First-principles data

At the r2SCAN+U level, RbNpVBr6 (space group P-31c) shows a saturation magnetization of 0.24 T.

At the r²SCAN level, CeVOTe2 (space group C2/m, monoclinic) shows a saturation magnetization of 0.32 T and a spin polarization P at the Fermi energy of 87 %.

At the r2SCAN+rVV10 level, HgTaSe2 (space group P-6m2, hexagonal) shows a saturation magnetization of 0.087 T and a spin polarization P at the Fermi energy of -28 %.

At the r2SCAN+U level, K2Cu(SeO4)2 (space group P-1, triclinic) shows a saturation magnetization of 0.050 T.